Simulation summary

When cadmium hydroxide bromide (Cd(OH)Br) (#186) is calculated with r2SCAN+rVV10, the n-type DOS effective mass is 0.27 m_e, the CB effective density of states at room temperature is 3.6e+18 cm^-3, the energy separation to the next conduction band is 2.28 eV, the hole effective mass is 2.6 m_e, the DOS effective mass m*_DOS (holes) is 6.8 m_e and the valence-band effective DOS at room temperature is 4.4e+20 cm^-3. When C3 Ga1 Ta4 (#194) is calculated with r2SCAN, the unscreened plasma energy of the conduction electrons is 4.01 eV, the unscreened plasma energy (minimum over polarisation directions) is 3.51 eV, the lowest bulk plasmon energy is 22.52 eV, the solar absorptance of an opaque sample is 44 %, the T_lum (film thickness 10 nm) is 13 % and the spectral width of the hyperbolic regime is 0.00 eV. When Ga3 Y1 (#194) is calculated with r2SCAN, the average Y Bader charge is 1.58 e and the average Ga Bader charge is -0.53 e. We ran r2SCAN on As6 Ca4 Ir7 (#229) and found that its N(EF) with SOC is 0.44 per eV per atom. When Ag1 Au2 Pt1 Sc4 (#166) is calculated with r2SCAN, the ρλ along the worst axis is 13.9 ×10⁻¹⁶ Ω m². We ran r2SCAN on Ba3 Nb16 O23 (#65) and found that its average Ba Bader charge is 1.62 e, its average Nb Bader charge is 1.58 e and its average O Bader charge is -1.31 e. When F6 Ni1 Ti1 (#148) is calculated with r2SCAN+U shifted to the HSE06 gap, the n(0) is 1.61, the electronic contribution to the dielectric constant is 2.61, the optical constant n at 589 nm is 1.64, the zero-frequency electronic birefringence Δn(0) is 0.009, the refractive-index anisotropy at 589 nm is 0.010 and the Abbe number is 35. We ran r2SCAN+U on MgVO(PO4) (P-1) and found that its bulk modulus is 120 GPa.